Simulation summary

With rev-vdW-DF2, we obtain for Si-terminated Mo3Si(110) with P at the transition state for inward diffusion (P coverage 1.5 atoms/nm², between the most stable surface site and the most stable subsurface site up to 2.15 Å deep) (remark: the saddle leads to a state with a displaced host atom) a signed vertical distance of P above the clean slab's top atoms of -0.38 Å, a P–Mo nearest-neighbour distance of 2.28 Å, a P–Si nearest-neighbour distance of 2.31 Å and a Bader charge of the phosphorus atom of -0.88 e. Calculations on Sc-terminated ScSi(010) with P at the transition state for inward diffusion (axes c < a < b, 1.7 P atoms/nm², between its most stable site on the surface and that 2.15 to 4.3 Å deep) with rev-vdW-DF2 (remark: run without spin, though it may be magnetic; the saddle leads to a state with a displaced host atom) yield a signed vertical distance of P above the clean slab's top atoms of -3.12 Å, a P–Si nearest-neighbour distance of 2.20 Å, a P–Sc nearest-neighbour distance of 2.39 Å and a Bader charge of the phosphorus atom of -1.59 e. With rev-vdW-DF2, we obtain for the transition state for P diffusion into Si/Ti-terminated Ti5Si3(0001) (2.1 P atoms per nm², between the lowest-energy site up to 2.15 Å below the surface and the lowest-energy site 2.15–4.3 Å below it) a signed vertical distance of P above the clean slab's top atoms of -2.61 Å, a P–Ti nearest-neighbour distance of 2.28 Å, a P–Si nearest-neighbour distance of 2.77 Å and a Bader charge of the phosphorus atom of -1.27 e.